Calculated properties

- underdense amorphous InGaZnO4 of density 5.53 g/cm³, Ga atom (bonded to 4 O; 3.95 Å from the defect) at an O vacancy holding two H (charge +2; as one H on metal and a hydroxyl; the missing O was bonded to 2 In and 1 Zn; nearest metals In at 2.1 Å, In at 2.1 Å, Zn at 2.6 Å, Zn at 3.6 Å and Zn at 3.6 Å): r2SCAN (remark: not checked against measurements; a learned potential made the glass; without the cell's charged background, about 0.2 eV higher per unit of positive charge; with the core hole its sign may differ) Ga 1s binding energy shift without final-state effects, relative to the Ga average in the defect-free film 0.25 eV, initial-state Ga 1s core-level binding energy shift relative to the same atom in the defect-free structure 0.03 eV